First-principles data

Formula & Symmetry & Method & Result \\
\hline
BiIn6Zn & C2/m, No. 12 & r2SCAN meta-GGA & unscreened free-carrier plasma energy ħω_p 7.46 eV; minimum unscreened plasma energy over polarizations 6.99 eV; energy of the lowest plasmon mode 11.10 eV; −ε1/ε2 at 633 nm 1.4; fraction of incident sunlight absorbed by an opaque specimen 15 %; VLT (10 nm film) 12 % \\
CaNi4In2 & I4/mcm & r2SCAN meta-GGA & unscreened free-carrier plasma energy ħω_p 3.36 eV; minimum unscreened plasma energy over polarizations 2.72 eV; energy of the lowest plasmon mode 11.98 eV; −ε1/ε2 at 633 nm 0.24; fraction of incident sunlight absorbed by an opaque specimen 41 %; VLT (10 nm film) 34 % \\
Mg2LaN2 & P-3m1, No. 164 & r2SCAN meta-GGA & unscreened free-carrier plasma energy ħω_p 4.05 eV; minimum unscreened plasma energy over polarizations 0.45 eV; energy of the lowest plasmon mode 1.99 eV; interband transition threshold 1.17 eV; transparency window width above the plasmon energy 0.00 eV; fraction of incident sunlight absorbed by an opaque specimen 59 % \\
AlCu & Cm, No. 8 & r2SCAN meta-GGA & unscreened free-carrier plasma energy ħω_p 5.72 eV; minimum unscreened plasma energy over polarizations 5.67 eV; energy of the lowest plasmon mode 16.19 eV; −ε1/ε2 at 633 nm 0.46; fraction of incident sunlight absorbed by an opaque specimen 28 %; VLT (10 nm film) 10 % \\
Zn2Au4Sc3 & Amm2, No. 38 & r2SCAN meta-GGA & unscreened free-carrier plasma energy ħω_p 3.48 eV; minimum unscreened plasma energy over polarizations 2.79 eV; energy of the lowest plasmon mode 11.92 eV; −ε1/ε2 at 633 nm 0.27; fraction of incident sunlight absorbed by an opaque specimen 39 %; VLT (10 nm film) 27 % \\
Sc6BiSe3S2 & C2/m, No. 12 & r2SCAN meta-GGA & unscreened free-carrier plasma energy ħω_p 2.64 eV; minimum unscreened plasma energy over polarizations 1.89 eV; energy of the lowest plasmon mode 18.10 eV; −ε1/ε2 at 633 nm 0.18; fraction of incident sunlight absorbed by an opaque specimen 50 %; VLT (10 nm film) 55 % \\
Ga2Pd2MgY & P-3m1, No. 164 & r2SCAN meta-GGA & unscreened free-carrier plasma energy ħω_p 6.04 eV; minimum unscreened plasma energy over polarizations 5.16 eV; energy of the lowest plasmon mode 13.57 eV; −ε1/ε2 at 633 nm 1.2; fraction of incident sunlight absorbed by an opaque specimen 31 %; VLT (10 nm film) 47 % \\
NbY2C2 & C2/c, No. 15 & r2SCAN meta-GGA & unscreened free-carrier plasma energy ħω_p 2.44 eV; minimum unscreened plasma energy over polarizations 2.20 eV; energy of the lowest plasmon mode 15.30 eV; fraction of incident sunlight absorbed by an opaque specimen 56 %; VLT (10 nm film) 46 %; width of the hyperbolic region 0.00 eV \\
Ga2InRh5Y2 & P4/mbm, No. 127 & r2SCAN meta-GGA & unscreened free-carrier plasma energy ħω_p 3.71 eV; minimum unscreened plasma energy over polarizations 2.70 eV; energy of the lowest plasmon mode 12.01 eV; −ε1/ε2 at 633 nm 0.19; fraction of incident sunlight absorbed by an opaque specimen 43 %; VLT (10 nm film) 27 % \\
Sr6Sn2NSe & Fm-3m & r²SCAN+rVV10 & unscreened free-carrier plasma energy ħω_p 2.16 eV; energy of the lowest plasmon mode 5.29 eV; fraction of incident sunlight absorbed by an opaque specimen 69 %; VLT (10 nm film) 42 %; avg. Im ε_inter for λ from 800 to 2500 nm 2.9 \\
Ba2Cu3Al5 & Ibam & r2SCAN meta-GGA & unscreened free-carrier plasma energy ħω_p 3.60 eV; minimum unscreened plasma energy over polarizations 3.03 eV; energy of the lowest plasmon mode 11.43 eV; −ε1/ε2 at 633 nm 0.44; fraction of incident sunlight absorbed by an opaque specimen 38 %; VLT (10 nm film) 32 % \\
CaCuAu11 & C2/m & r2SCAN meta-GGA & unscreened free-carrier plasma energy ħω_p 5.46 eV; minimum unscreened plasma energy over polarizations 4.86 eV; −ε1/ε2 at 633 nm 1.1; fraction of incident sunlight absorbed by an opaque specimen 29 %; VLT (10 nm film) 40 %; width of the hyperbolic region 0.00 eV \\